RuPtGaAl (F-43m); MACE-MPA-0 (machine-learned potential); arithmetic mean of the Voigt and Reuss shear moduli 60.69 GPa; Young's modulus (Voigt–Reuss–Hill average) 167.0 GPa; elastic stiffness c11 271.0 GPa; elastic stiffness c12 199.9 GPa; elastic stiffness c44 86.84 GPa; Poisson's ratio (Hill) 0.376
Si2SnGe (Cc), +1% uniaxial strain along [001]; GFN1-xTB (tight binding); lowest Γ-point phonon frequency excluding acoustic modes (imaginary reported as negative) 45.10 cm⁻¹